Computed values

Compound & Symmetry & Method & Result \\
\hline
SnZn$_2$AuNa & No. 107 & AM05 & density of states within about 0.2 eV of the Fermi energy 0.425 states/eV per atom \\
ordered Rb$_{0.6}$Na$_{0.2}$Li$_{0.2}$I & No. 44 & LDA & electron effective mass 0.26 m_0 \\